Calculated properties

At the SCAN level, a Mn dopant on a Co site (MnCo) in Heusler FeCo2Ge (substitution level 1/16) shows a density of states within about 0.4 eV of the Fermi level of 0.256 states/eV per atom, a spin polarisation near the Fermi level of 38.49 %, a net spin moment of the cell of 45.98 μB and a largest spin moment on one atom of 3.054 μB. At the PBEsol level, a (10-10)-oriented wurtzite GaN surface (film 13.8 angstroms in thickness) shows a surface energy of 1.78 J/m2.